- Mn2CrO6 (space group P42/mnm): r2SCAN density 5.16 g/cc, E_compound − E_competing phases 14 meV atom⁻¹, cohesive energy per atom 5.05 eV/atom
- BaMg (space group Pm-3m): r2SCAN density 3.19 g/cc, E_compound − E_competing phases 20 meV atom⁻¹, cohesive energy per atom 1.93 eV/atom, D(E_F) 0.77 per eV per atom
- PbHgF4 (space group R-3m): r2SCAN density 8.54 g/cc, E_compound − E_competing phases 2 meV atom⁻¹, cohesive energy per atom 3.22 eV/atom
- Ca2FeH6 (space group Fm-3m): PBE density 2.73 g/cc, cohesive energy per atom 3.03 eV/atom